* orthorhombic CaZr2S4 [Cmcm]: DFT-r2SCAN volume-normalized absorption cross section of a small nanosphere in water (400–700 nm) 11 μm²/μm³, volume-normalized absorption cross section of a small nanosphere in water (700–1350 nm) 13 μm²/μm³
* cubic YPdAgIn [F-43m]: DFT-r2SCAN volume-normalized absorption cross section of a small nanosphere in water (400–700 nm) 28 μm²/μm³, volume-normalized absorption cross section of a small nanosphere in water (700–1350 nm) 5.1 μm²/μm³
* Ti5Ni4P4 [I4/m]: DFT-r2SCAN volume-normalized absorption cross section of a small nanosphere in water (400–700 nm) 14 μm²/μm³, volume-normalized absorption cross section of a small nanosphere in water (700–1350 nm) 5.7 μm²/μm³
* orthorhombic Rh5IrAl6 [Cmmm]: DFT-r2SCAN volume-normalized absorption cross section of a small nanosphere in water (400–700 nm) 17 μm²/μm³, volume-normalized absorption cross section of a small nanosphere in water (700–1350 nm) 7.2 μm²/μm³
* hexagonal URu3B2 [P6/mmm]: DFT-r2SCAN volume-normalized absorption cross section of a small nanosphere in water (400–700 nm) 9.9 μm²/μm³, volume-normalized absorption cross section of a small nanosphere in water (700–1350 nm) 3.6 μm²/μm³
* orthorhombic Y2Ir5Zn5 [Pmmm]: DFT-r2SCAN volume-normalized absorption cross section of a small nanosphere in water (400–700 nm) 19 μm²/μm³, volume-normalized absorption cross section of a small nanosphere in water (700–1350 nm) 4.5 μm²/μm³
* orthorhombic MgCu2Au [Pmmn]: DFT-r2SCAN volume-normalized absorption cross section of a small nanosphere in water (400–700 nm) 26 μm²/μm³, volume-normalized absorption cross section of a small nanosphere in water (700–1350 nm) 1.9 μm²/μm³
* Hf2ZnAl5 [Pbam]: DFT-r2SCAN volume-normalized absorption cross section of a small nanosphere in water (400–700 nm) 13 μm²/μm³, volume-normalized absorption cross section of a small nanosphere in water (700–1350 nm) 7.2 μm²/μm³
* orthorhombic BaYCuSi3 [Fmmm]: DFT-r2SCAN volume-normalized absorption cross section of a small nanosphere in water (400–700 nm) 13 μm²/μm³, volume-normalized absorption cross section of a small nanosphere in water (700–1350 nm) 5.1 μm²/μm³
* BiIn2SnSe4 [P2/m]: r²SCAN+rVV10 volume-normalized absorption cross section of a small nanosphere in water (400–700 nm) 13 μm²/μm³, volume-normalized absorption cross section of a small nanosphere in water (700–1350 nm) 3.8 μm²/μm³
* SrPtCuAl5 [Imm2]: DFT-r2SCAN volume-normalized absorption cross section of a small nanosphere in water (400–700 nm) 12 μm²/μm³, volume-normalized absorption cross section of a small nanosphere in water (700–1350 nm) 5.5 μm²/μm³
* orthorhombic Ca2Au9Ga3 [C222]: DFT-r2SCAN volume-normalized absorption cross section of a small nanosphere in water (400–700 nm) 21 μm²/μm³, volume-normalized absorption cross section of a small nanosphere in water (700–1350 nm) 3.3 μm²/μm³